Simulation summary

Compound	Space group	Case	Theory	Remark	Result
Ag$_8$In	#139	(001) surface, thickness t = 6.2 Å	DFT-PBEsol	-	surface energy 1.05 J/m2
Y2MnPt3Al4	P-4m2	neutral Al vacancy (site 2 of 3), 30-atom cell	DFT-PBEsol	doubtful: it relaxed to a cell whose proportions differ from the given one's by over 8%	density of states within about 0.4 eV of the Fermi level 0.623 states/eV per atom; spin polarisation near the Fermi level -12.87 %; net spin moment of the cell 7.865 μB; largest spin moment on one atom 2.890 μB
MoRh$_3$Al$_2$	#123	(110) surface, thickness t = 8.1 Å	DFT-PBEsol	-	calculated band gap 0.00 eV
YbNi$_2$Si$_2$	#139	(100) surface, thickness t = 7.8 Å	r²SCAN+SOC	doubtful: it includes the strain energy of another functional's geometry	surface energy 1.76 J/m2
Ta$_{10}$W	#12	(100) surface, thickness t = 5.8 Å	DFT-r2SCAN	-	work function 3.59 eV
Ba$_2$CdH$_6$	#139	point defect Cd$_{\mathrm{Ba}}^{0}$, 36-atom host supercell	DFT-PBEsol	-	mean outward shift of the defect site's first shell of neighbours -0.159 Å; largest shift of a host atom 0.201 Å
Mg$_2$Al$_2$S$_2$Se$_3$	#164	2D sheet, 2-layer stack	optB88-vdW	-	electron affinity 3.45 eV
LiRuO3	R-3c	-	optPBE-vdW	doubtful: it includes the strain energy of another functional's geometry	energy of formation -1.50 eV/atom